| compound | symmetry | case | functional | remark | result |
|---|---|---|---|---|---|
| Hf0.5Zr0.5O2 on SiO2 (both amorphous) | - | O atom (bonded to 1 Si at 1.59 Å and 1 Hf at 2.04 Å with an angle of 127°; 0.5 Å into the amorphous Hf0.5Zr0.5O2 from the interface) in a stack | r²SCAN ΔSCF on HSE06 geometries | atoms' shifts narrowly missed their lab check; one small model of the interface | core-level O 1s binding-energy shift (relative to the mean line inside the amorphous Hf0.5Zr0.5O2) 0.39 eV |
| α-cristobalite SiO2(101) with OSiMe3 and OH coverages of 2.4 and 2.4 nm⁻² | - | O atom (in a molecule with no bond to the surface; bonded to H and C; accepting an H bond from O, donating an H bond to O) of intact adsorbed iPrOH, 0.61 nm⁻² coverage | PBEsol ΔSCF on r²SCAN+rVV10 geometries | not checked against measurements; one of several forms of this termination | core-level O 1s binding-energy shift (relative to O bonded to H and C in gaseous iPrOH) -1.08 eV |
| (001)-oriented monoclinic HfO2 on amorphous SiO2 | - | O atom (bonded to 3 Si at 1.82 to 1.83 Å; 5.0 Å from the defect's centre; 3.3 Å into the amorphous SiO2 from the interface) at an O vacancy (charge +2; 0.5 Å into the monoclinic HfO2 from the interface) in a stack | PBEsol ΔSCF on HSE06 geometries | atoms' shifts narrowly missed their lab check; one small model of the interface; atoms move off their sites; not converged with the cell's size | core-level O 1s binding-energy shift (relative to the same atom without the defect) 2.41 eV; initial-state part of the O 1s shift (relative to the same atom without the defect) 3.00 eV |
| gallium zinc oxide (amorphous, 1 Ga per 2 Zn) | - | O atom (neighbours Ga at 1.81 Å (which has 4 O), Zn at 1.92 Å (4 O), Zn at 1.94 Å (4 O)), pristine structure from quench run 1 | HSE06 ΔSCF on r²SCAN geometries | not checked against measurements; a learned potential made the glass | core-level O 1s binding-energy shift (relative to its element's mean in the defect-free film) -0.81 eV |
| adsorbate-free (111) surface of CoSi2 with Si/Co/Si as its top three atomic layers | - | O atom (in C5MoO5; bonded to C; one of 5 alike) of reacted Mo(CO)6 (split into C5MoO5 (on Co and Si) and CO (on Co)), 0.91 nm⁻² coverage | r²SCAN ΔSCF on r²SCAN+rVV10 geometries | not checked against measurements; other products may be lower; a charge-transfer final state, so the main line may lie higher | core-level O 1s binding-energy shift (relative to O bonded to C in gaseous hexacarbonylmolybdenum, after adding the adsorbate-free surface's work function) -2.00 eV; final-state (screening) part of the O 1s shift (relative to O bonded to C in gaseous hexacarbonylmolybdenum, after adding the adsorbate-free surface's work function) -2.12 eV |
| HfO2/SiO2 on Si(001) | - | O atom (bonded to 2 Si at 1.63 to 1.64 Å with an angle of 158°; 2.6 Å from the defect's centre; 0.1 Å into the Si from the Si/SiO2 interface at the channel's upper face) at interstitial H (charge 0; spin moment 1 μB; 0.2 Å into the Si from the Si/SiO2 interface at the channel's upper face) in a stack | HSE06 ΔSCF | atoms' shifts narrowly missed their lab check; one small model of the interface; the mean of any spin-split line; includes this model's interface dipole | core-level O 1s binding-energy shift (relative to the mean line inside the amorphous SiO2 on the channel's upper face without the defect) -0.85 eV |
| Al2O3 on InGa3Zn2O8 (both amorphous) | - | O atom (bonded to 1 H at 0.96 Å, 1 Ga at 1.95 Å and 1 Zn at 2.06 Å; bonded to the added H; 1.6 Å into the amorphous InGa3Zn2O8 from the interface) at an O vacancy with added 2 H (charge +2; 0.9 Å into the amorphous InGa3Zn2O8 from the interface) in a stack | r²SCAN ΔSCF on HSE06 geometries | atoms' shifts narrowly missed their lab check; one small model of the interface; includes a wider rearrangement of the stack | core-level O 1s binding-energy shift (relative to the mean line inside the amorphous InGa3Zn2O8 without the defect) 1.57 eV |
| amorphous In-Ga-Zn oxide (In:Ga:Zn = 4:2:3) | - | O atom (of a hydroxyl; neighbours Zn at 1.93 Å (which has 4 O), Zn at 2.02 Å (5 O), Zn at 2.38 Å (5 O); H at 0.971 Å; 0.97 Å from the defect) at interstitial H (charge -1; as a hydroxyl; nearest metals Zn at 2.4 Å, Zn at 2.4 Å, Ga at 2.5 Å, Zn at 2.6 Å and Ga at 2.8 Å) | LAK ΔSCF on r²SCAN geometries | a learned potential made the glass; it may ionize in a larger cell; metals trap two of the electrons, and in HSE06 such forms are almost never as stable as charge +1; without the cell's charged background, about 0.2 eV higher per unit of positive charge | core-level O 1s binding-energy shift (relative to its element's mean in the defect-free film) 1.12 eV |
| a-InGaZnO4 (low density, 4.75 g/cc) | - | O atom (neighbours Ga at 1.85 Å (which has 5 O), Ga at 1.90 Å (5 O), Ga at 1.91 Å (5 O)), pristine structure from quench run 5 | r²SCAN ΔSCF | not checked against measurements; a learned potential made the glass | core-level O 1s binding-energy shift (relative to its element's mean in the defect-free film) -0.19 eV |
| β-Ga2O3(-201) capped with amorphous SiO2 | - | mean line of the regular O atoms inside the amorphous SiO2 in a stack | HSE06 ΔSCF | one small model of the interface; includes this model's interface dipole | core-level O 1s binding-energy shift (relative to the mean line inside the β-Ga2O3) 1.44 eV |
| SiO2 on Si(001) under 1.5% biaxial tension | - | O atom (bonded to 2 Si at 1.65 to 1.66 Å with an angle of 142°; 0.3 Å into the Si from the interface) in a stack | PBEsol ΔSCF on HSE06 geometries | atoms' shifts narrowly missed their lab check; one small model of the interface; includes this model's interface dipole | core-level O 1s binding-energy shift (relative to the mean line inside the amorphous SiO2) -1.34 eV; initial-state part of the O 1s shift (relative to the mean line inside the amorphous SiO2) 0.09 eV; final-state (screening) part of the O 1s shift (relative to the mean line inside the amorphous SiO2) -1.43 eV |
| monoclinic hafnium oxide | - | B interstitial defect (B_i), charge +3, atom: O with 1 B at 1.43 Å and 3 Hf at 2.18 to 2.32 Å, 1.4 Å from the defect | HSE06 ΔSCF on r²SCAN geometries | such values missed their lab check | core-level O 1s binding-energy shift (relative to the same site in the perfect crystal) 2.29 eV; core-level O 1s binding-energy shift (relative to the mean over O's sites in the perfect crystal) 2.03 eV |
| (110) surface of molybdenum with a 2×1 superstructure of oxygen in threefold hollows at half-monolayer coverage | - | O atom (bonded to C, and to 2 Mo of the surface) of intact adsorbed HCOOH, 0.89 nm⁻² coverage | PBEsol ΔSCF on r²SCAN+rVV10 geometries | not checked against measurements; at best metastable, as a reacted form is lower | core-level O 1s binding-energy shift (relative to O bonded to C in gaseous HCOOH, after adding the adsorbate-free surface's work function) -0.88 eV |
| Al2O3 on gallium-terminated (001) GaAs | - | O atom (bonded to 1 Ga at 1.85 Å and 2 Al at 1.88 to 1.92 Å; 1.1 Å into the amorphous Al2O3 from the interface) in a stack | HSE06 ΔSCF | atoms' shifts narrowly missed their lab check; one small model of the interface | core-level O 1s binding-energy shift (relative to the mean line inside the amorphous Al2O3) -1.08 eV |
| bixbyite indium oxide | - | Zr–O complex (Zr_In–O_i), charge +1, on the In site with 6 O at 2.13 to 2.23 Å, atom: O with 1 O at 1.48 Å, 1 Zr at 2.09 Å and 1 In at 2.13 Å, part of the defect | r²SCAN ΔSCF | such values missed their lab check | core-level O 1s binding-energy shift (relative to the perfect crystal) 2.62 eV; initial-state part of the O 1s shift (relative to the perfect crystal) 2.18 eV; final-state (screening) part of the O 1s shift (relative to the perfect crystal) 0.44 eV |
| indium zinc oxide (amorphous, 2 In per 1 Zn) | - | O atom (neighbours Zn at 2.05 Å (which has 4 O), In at 2.10 Å (5 O), In at 2.30 Å (6 O), In at 2.35 Å (6 O); 3.59 Å from the defect) at interstitial H (charge -1; as H on metal; nearest metals Zn at 1.6 Å, Zn at 1.7 Å, In at 3.0 Å, Zn at 3.3 Å and In at 3.4 Å) | r²SCAN ΔSCF | not checked against measurements; a learned potential made the glass; usually not the lowest form at this charge; without the cell's charged background, about 0.2 eV higher per unit of positive charge | core-level O 1s binding-energy shift (relative to its element's mean in the defect-free film) 0.08 eV |
| TiN(111), with a full layer of O in the places of the next N, and H on one O in three | - | O atom (bonded to 2 O, and to Ti of the surface) of intact adsorbed O3, coverage 1.08 per nm² | r²SCAN ΔSCF on r²SCAN+rVV10 geometries | not checked against measurements; an idealized termination; at best metastable, as a reacted form is lower; a bond of the surface opens | core-level O 1s binding-energy shift (relative to O bonded to 2 O in gaseous O3, after adding the adsorbate-free surface's work function) -9.75 eV; initial-state part of the O 1s shift (relative to O bonded to 2 O in gaseous O3, after adding the adsorbate-free surface's work function) -4.66 eV; final-state (screening) part of the O 1s shift (relative to O bonded to 2 O in gaseous O3, after adding the adsorbate-free surface's work function) -5.09 eV |
| beta-gallium oxide | C2/m, monoclinic | Li interstitial defect (Li_i), charge +1, atom: O with 1 Li at 1.75 Å and 3 Ga at 1.89 to 1.99 Å, 1.8 Å from the defect | r²SCAN ΔSCF | such values missed their lab check | core-level O 1s binding-energy shift (relative to the same site in the perfect crystal) 0.66 eV; core-level O 1s binding-energy shift (relative to the mean over O's sites in the perfect crystal) 0.43 eV; initial-state part of the O 1s shift (relative to the same site in the perfect crystal) 0.57 eV; final-state (screening) part of the O 1s shift (relative to the same site in the perfect crystal) 0.09 eV |
| amorphous In-Ga-Zn-O (In:Ga:Zn = 5:1:3) | - | O atom (neighbours Zn at 1.91 Å (which has 4 O), Zn at 1.99 Å (5 O), In at 2.13 Å (5 O), Zn at 2.35 Å (5 O)), pristine structure from quench run 2 | r²SCAN ΔSCF | not checked against measurements; a learned potential made the glass | core-level O 1s binding-energy shift (relative to its element's mean in the defect-free film) -0.20 eV |
| hexagonal lanthanum oxide | P-3m1, trigonal | O self-interstitial (O_i), charge -2, atom: O with 6 La at 2.58 to 2.60 Å and 8 O at 2.65 to 3.07 Å, part of the defect | r²SCAN ΔSCF | such values missed their lab check | core-level O 1s binding-energy shift (relative to the mean over O's sites in the perfect crystal) -1.27 eV; initial-state part of the O 1s shift (relative to the mean over O's sites in the perfect crystal) -1.23 eV; final-state (screening) part of the O 1s shift (relative to the mean over O's sites in the perfect crystal) -0.04 eV |
| amorphous In-Ga-Zn-O (In:Ga:Zn = 2:3:1) | - | O atom (neighbours Ga at 1.88 Å (which has 4 O), Zn at 1.94 Å (4 O), In at 2.33 Å (5 O); 1.53 Å from the defect) at an O vacancy (charge +2; the missing O was bonded to 2 In, 1 Ga and 1 Zn; nearest metals Ga at 1.7 Å, Zn at 2.1 Å, In at 2.4 Å, In at 2.5 Å and In at 3.5 Å) | r²SCAN ΔSCF | not checked against measurements; a learned potential made the glass; includes a lasting rearrangement of the glass; without the cell's charged background, about 0.2 eV higher per unit of positive charge | core-level O 1s binding-energy shift (relative to its element's mean in the defect-free film) 0.32 eV |
| amorphous In-Zn oxide (In:Zn = 1:3) | - | O atom (neighbours Zn at 1.91 Å (which has 3 O), Zn at 2.01 Å (4 O), Zn at 2.08 Å (4 O), Zn at 2.11 Å (4 O), Zn at 2.47 Å (5 O)), defect-free, quenched sample 3 | LAK ΔSCF on r²SCAN geometries | not checked against measurements; a learned potential made the glass | core-level O 1s binding-energy shift (relative to its element's mean in the defect-free film) -0.02 eV |
| GeO2 on Ge(001) | - | O atom (bonded to 2 Ge at 1.79 to 1.80 Å with an angle of 135°; 0.8 Å into the Ge from the interface) in a stack | PBEsol ΔSCF on HSE06 geometries | atoms' shifts narrowly missed their lab check; one small model of the interface; includes this model's interface dipole | core-level O 1s binding-energy shift (relative to the mean line inside the amorphous GeO2) -1.11 eV; initial-state part of the O 1s shift (relative to the mean line inside the amorphous GeO2) 0.07 eV; final-state (screening) part of the O 1s shift (relative to the mean line inside the amorphous GeO2) -1.18 eV |
| hydroxylated (0001) surface of α-Al2O3 with a bridging OH density of 15.3 nm⁻² | - | O atom (in a molecule with no bond to the surface; bonded to H and C; accepting an H bond from O, donating an H bond to O) of intact adsorbed hexafluoroacetylacetone (enol), 0.73 nm⁻² coverage | r²SCAN ΔSCF on r²SCAN+rVV10 geometries | not checked against measurements; at best metastable, as a reacted form is lower; less sure, as electrons probably drifted into a level that the hole pulls down | core-level O 1s binding-energy shift (relative to O bonded to H and C in gaseous Hhfac) -1.20 eV; final-state (screening) part of the O 1s shift (relative to O bonded to H and C in gaseous Hhfac) -1.21 eV |
| amorphous In-Zn oxide (In:Zn = 1:1) | - | O atom (neighbours Zn at 1.95 Å (which has 4 O), Zn at 1.96 Å (5 O), In at 2.14 Å (4 O), In at 2.62 Å (6 O); 2.73 Å from the defect) at interstitial H (charge -1; as H on metal; nearest metals In at 1.8 Å, Zn at 2.3 Å, Zn at 2.6 Å, Zn at 2.7 Å and In at 3.2 Å) | HSE06 ΔSCF on r²SCAN geometries | not checked against measurements; a learned potential made the glass; usually not the lowest form at this charge; without the cell's charged background, about 0.2 eV higher per unit of positive charge | core-level O 1s binding-energy shift (relative to its element's mean in the defect-free film) -0.42 eV |
| amorphous In-Ga-Zn oxide (In:Ga:Zn = 10:1:1) | - | O atom (neighbours In at 2.17 Å (which has 6 O), In at 2.23 Å (5 O), In at 2.23 Å (5 O), In at 2.27 Å (6 O)), defect-free, quenched sample 4 | HSE06 ΔSCF on r²SCAN geometries | not checked against measurements; a learned potential made the glass | core-level O 1s binding-energy shift (relative to its element's mean in the defect-free film) -0.46 eV |
| Si4O5N2 on (001) silicon | - | O atom (bonded to 3 Si at 1.76 to 1.79 Å; 2.5 Å from the defect's centre; 2.3 Å into the Si from the interface) at interstitial H (charge +1; 0.9 Å into the Si from the interface) in a stack | r²SCAN ΔSCF on HSE06 geometries | atoms' shifts narrowly missed their lab check; one small model of the interface; includes this model's interface dipole | core-level O 1s binding-energy shift (relative to the mean line inside the amorphous Si4O5N2 without the defect) 0.71 eV |
| bare GaAs (110) substrate | - | O atom (bonded to H and C; donating an H bond to O) of intact adsorbed acetylacetone (enol), 0.74 nm⁻² coverage | HSE06 ΔSCF on r²SCAN+rVV10 geometries | not checked against measurements; less sure, as electrons probably drifted into a level that the hole pulls down | core-level O 1s binding-energy shift (relative to O bonded to H and C in gaseous Hacac) 0.11 eV |
| amorphous In-Ga-Zn-O (In:Ga:Zn = 2:2:1) | - | O atom (neighbours Zn at 1.91 Å (which has 4 O), Zn at 1.98 Å (3 O), In at 2.11 Å (6 O)), pristine structure from quench run 3 | LAK ΔSCF on r²SCAN geometries | not checked against measurements; a learned potential made the glass | core-level O 1s binding-energy shift (relative to its element's mean in the defect-free film) -0.70 eV |
| gallium zinc oxide (amorphous, 2 Ga per 1 Zn) | - | hydroxyl's O at interstitial H (charge -1; with two electrons trapped on metals) | r²SCAN ΔSCF | a learned potential made the glass; without the cell's charged background, about 0.2 eV higher per unit of positive charge; most sites include a lasting rearrangement of the glass; most sites are probably less stable than at charge +1 | core-level O 1s binding-energy shift (relative to its element's mean in the defect-free film, mean over 6 sites) 1.04 eV; core-level O 1s binding-energy shift (relative to its element's mean in the defect-free film, lowest of 6 sites) 0.54 eV; core-level O 1s binding-energy shift (relative to its element's mean in the defect-free film, highest of 6 sites) 1.53 eV |
| Si0.5Ge0.5(100)-2×1 with 1 ML of H (one on every dimer atom) | - | O atom (in C5H11O2; bonded to C, and to Si of the surface) of reacted tBuCOOH (turned into C5H11O2 (with H from the slab, on Si)), 0.82 nm⁻² coverage | r²SCAN ΔSCF on r²SCAN+rVV10 geometries | not checked against measurements; one random arrangement of the alloy; other products may be lower | core-level O 1s binding-energy shift (relative to O bonded to C in gaseous tBuCOOH) -1.58 eV; initial-state part of the O 1s shift (relative to O bonded to C in gaseous tBuCOOH) 0.73 eV; final-state (screening) part of the O 1s shift (relative to O bonded to C in gaseous tBuCOOH) -2.31 eV |
| amorphous In-Ga-Zn-O (In:Ga:Zn = 5:1:6) | - | O atom (of a hydroxyl; neighbours In at 2.23 Å (which has 6 O), Zn at 2.29 Å (4 O), In at 2.34 Å (6 O); H at 0.981 Å; 0.98 Å from the defect) at interstitial H (charge -1; as a hydroxyl; nearest metals In at 2.6 Å, In at 2.7 Å, In at 2.7 Å, Zn at 2.8 Å and Ga at 2.9 Å) | HSE06 ΔSCF on r²SCAN geometries | a learned potential made the glass; metals trap two of the electrons, and in HSE06 such forms are almost never as stable as charge +1; includes a lasting rearrangement of the glass; without the cell's charged background, about 0.2 eV higher per unit of positive charge | core-level O 1s binding-energy shift (relative to its element's mean in the defect-free film) 1.25 eV |